| Compound | Symmetry | Functional | Refractive index n (λ → ∞) | High-frequency relative permittivity | n at 589 nm | Birefringence in the long-wavelength limit | Birefringence Δn at 589 nm | νd |
|---|---|---|---|---|---|---|---|---|
| SrMn(SO4)2 | R-3 | r²SCAN+U shifted to the HSE06 gap | 1.68 | 2.81 | 1.69 | 0.011 | 0.011 | 76 |